Task: estimate the GGA-PBEsol result for calcite lutetium borate in R-3c, no. 167 (+2% (0001) biaxial strain, out-of-plane dimension fixed).
Answer: mean electron mass 0.45 electron masses

Task: estimate the revPBE+D3(BJ) result for ZnGeN2 in Pna21 (on the lattice of ZnSiN2).
Answer: mean electron mass 0.24 electron masses

Q: What does GLLB-SC give for cadmium telluride (CdTe)?
A: The mean electron mass is 0.09 electron masses.
In experiments on CdTe (F-43m), the electron mass is 0.11 m_e (density-of-states).

Task: estimate the revPBE result for Cs2Pb2F3Br3 in Pmm2, no. 25 (remark: doubtful).
Answer: mean electron mass 0.64 electron masses